Computed values

Calculations on diffusion of silver atoms along the Σ9 coincidence-site-lattice symmetric tilt boundary (221)[1-10] in fcc copper with GGA-PBEsol (remark: the same calculation in r2SCAN missed its lab check; may depend on the cell's width) yield an activation energy Q for diffusion parallel to [1-10], incl. any defect formation of 0.90 eV, an activation energy in the easiest direction minus the bulk value of -1.02 eV and a ΔQ + E_seg for the direction of lowest activation energy, with ΔQ = Qgb − Q_bulk of -1.25 eV.
With RPBE, we obtain for C diffusion along the Σ5 (001) twist grain boundary in fcc Rh (remark: the same calculation in r2SCAN missed its lab check; may depend on the cell's width) an activation energy Q for diffusion parallel to [-130], incl. any defect formation of 0.95 eV, an activation energy in the easiest direction minus the bulk value of -0.59 eV and a ΔQ + E_seg for the direction of lowest activation energy, with ΔQ = Qgb − Q_bulk of -1.05 eV.
Calculations on O diffusion along the Σ9 (114)[1-10] symmetric tilt grain boundary in bcc Mo with RPBE (remark: the same calculation in r2SCAN missed its lab check) yield an activation energy Q for diffusion parallel to [1-10], incl. any defect formation of 0.80 eV and an activation energy Q for diffusion parallel to [22-1], incl. any defect formation of 2.18 eV.
Calculations on C diffusion along the Σ9 (114)[1-10] symmetric tilt grain boundary in bcc W with r²SCAN (remark: this method missed its lab check) yield an activation energy Q for diffusion parallel to [1-10], incl. any defect formation of 1.70 eV, an activation energy Q for diffusion parallel to [22-1], incl. any defect formation of 3.89 eV, an activation energy in the easiest direction minus the bulk value of 0.09 eV and a ΔQ + E_seg for the direction of lowest activation energy, with ΔQ = Qgb − Q_bulk of -3.12 eV.